Q: What does LDA give for orthorhombic CrAs2 (space group #34)?
A: The max. atomic spin moment m_s is 2.090 μB.

Q: What does r2SCAN give for Ta_Cu in 2H delafossite AlCuO2 (25% Ta doping) (remark: doubtful: differences from other cells or methods may come from unequal k-meshes, smearings or other settings)?
A: The max. atomic spin moment m_s is 0.151 μB.